With DFT-r2SCAN, we obtain for base-centered orthorhombic (BCO) nitinol (r2SCAN-optimized geometry with lattice parameters a < c < b) a resistivity–mean free path product for transport along a, constant-λ approximation of 17.3 ×10⁻¹⁶ Ω m², a ρλ along the b axis at constant λ of 27.8 ×10⁻¹⁶ Ω m², a (ρ₀λ)_c, constant mean free path of 19.3 ×10⁻¹⁶ Ω m² and a ρλ (constant λ, from direction-averaged σ) of 20.6 ×10⁻¹⁶ Ω m².
Calculations on Mg2Cu3Si (P6_3/mmc) (crystal structure from r2SCAN) with DFT-PBEsol yield a resistivity–mean free path product for transport along a, constant-λ approximation of 20.4 ×10⁻¹⁶ Ω m², a (ρ₀λ)_c, constant mean free path of 9.26 ×10⁻¹⁶ Ω m² and a ρλ (constant λ, from direction-averaged σ) of 14.6 ×10⁻¹⁶ Ω m².
With DFT-r2SCAN, we obtain for KAu3Sn3 (Pmmn) (r2SCAN structure, axes a < b < c) a resistivity–mean free path product for transport along a, constant-λ approximation of 17.8 ×10⁻¹⁶ Ω m², a ρλ along the b axis at constant λ of 26.9 ×10⁻¹⁶ Ω m², a (ρ₀λ)_c, constant mean free path of 18.9 ×10⁻¹⁶ Ω m² and a ρλ (constant λ, from direction-averaged σ) of 20.5 ×10⁻¹⁶ Ω m².
With DFT-PBEsol, we obtain for LuPtAl (Pnma) (geometry optimized at the r²SCAN level, axis convention b < a < c) a resistivity–mean free path product for transport along a, constant-λ approximation of 16.0 ×10⁻¹⁶ Ω m², a ρλ along the b axis at constant λ of 15.7 ×10⁻¹⁶ Ω m², a (ρ₀λ)_c, constant mean free path of 25.8 ×10⁻¹⁶ Ω m² and a ρλ (constant λ, from direction-averaged σ) of 18.2 ×10⁻¹⁶ Ω m².
Calculations on CdI2-type palladium ditelluride (crystal structure from r2SCAN) with DFT-PBEsol (remark: without dispersion, so weakly bound layers or chains may lie too far apart) yield a resistivity–mean free path product for transport along a, constant-λ approximation of 13.0 ×10⁻¹⁶ Ω m², a (ρ₀λ)_c, constant mean free path of 15.5 ×10⁻¹⁶ Ω m² and a ρλ (constant λ, from direction-averaged σ) of 13.8 ×10⁻¹⁶ Ω m².
Calculations on 1T-nickel ditelluride (crystal structure from r2SCAN) with DFT-HSE06 (remark: without dispersion, so weakly bound layers or chains may lie too far apart) yield a resistivity–mean free path product for transport along a, constant-λ approximation of 16.0 ×10⁻¹⁶ Ω m², a (ρ₀λ)_c, constant mean free path of 16.0 ×10⁻¹⁶ Ω m² and a ρλ (constant λ, from direction-averaged σ) of 16.0 ×10⁻¹⁶ Ω m².
With r2SCAN + spin-orbit coupling, we obtain for In2Bi (P6_3/mmc) (crystal structure from r2SCAN) (remark: without dispersion, so weakly bound layers or chains may lie too far apart) a resistivity–mean free path product for transport along a, constant-λ approximation of 16.4 ×10⁻¹⁶ Ω m², a (ρ₀λ)_c, constant mean free path of 14.1 ×10⁻¹⁶ Ω m² and a ρλ (constant λ, from direction-averaged σ) of 15.6 ×10⁻¹⁶ Ω m².
With LAK, we obtain for Lu4B3C4 (P-1) (crystal structure from r²SCAN, cell edges a, b, c in order of increasing length) a ρλ (constant λ, from direction-averaged σ) of 25.6 ×10⁻¹⁶ Ω m².
Calculations on Pt9Cu3B5 (P-62m) (crystal structure from r2SCAN) with DFT-PBEsol yield a resistivity–mean free path product for transport along a, constant-λ approximation of 61.1 ×10⁻¹⁶ Ω m², a (ρ₀λ)_c, constant mean free path of 11.6 ×10⁻¹⁶ Ω m² and a ρλ (constant λ, from direction-averaged σ) of 25.2 ×10⁻¹⁶ Ω m².
With r2SCAN + spin-orbit coupling, we obtain for BaNi2Si2 (Cmcm) (geometry optimized at the r²SCAN level, axis convention b < a < c) a resistivity–mean free path product for transport along a, constant-λ approximation of 26.9 ×10⁻¹⁶ Ω m², a ρλ along the b axis at constant λ of 23.4 ×10⁻¹⁶ Ω m², a (ρ₀λ)_c, constant mean free path of 24.0 ×10⁻¹⁶ Ω m² and a ρλ (constant λ, from direction-averaged σ) of 24.7 ×10⁻¹⁶ Ω m².
With DFT-PBEsol, we obtain for B2 CaCd (Pm-3m) (crystal structure from r2SCAN) a ρ₀λ product (constant mean free path approximation) of 10.8 ×10⁻¹⁶ Ω m².
With r2SCAN + spin-orbit coupling, we obtain for B19 Mg0.5Cd0.5 (geometry optimized at the r²SCAN level, axis convention b < a < c) a resistivity–mean free path product for transport along a, constant-λ approximation of 13.2 ×10⁻¹⁶ Ω m², a ρλ along the b axis at constant λ of 11.3 ×10⁻¹⁶ Ω m², a (ρ₀λ)_c, constant mean free path of 15.4 ×10⁻¹⁶ Ω m² and a ρλ (constant λ, from direction-averaged σ) of 13.1 ×10⁻¹⁶ Ω m².